We ran r2SCAN+SOC on TiPt4Al3 [I4/mmm] (on the lattice of TiRu4Al3) and found that its electronic density of states near the Fermi level (within about 0.2 eV) is 0.391 states/eV per atom.
When InAl4P4Sb [R3m] (on the lattice of InAl4P4As) is calculated with LAK, the computed band gap is 0.69 eV.
When Cs1 Li2 Rb1 Se4 Ti1 [P2, #3] is calculated with LDA, the computed band gap is 1.87 eV.
We ran EAM (force field) on Pd3 Pt5 [R-3m, #166] and found that its frequency of the lowest Γ-point optical mode (negative values denote imaginary frequencies) is 74.68 cm-1.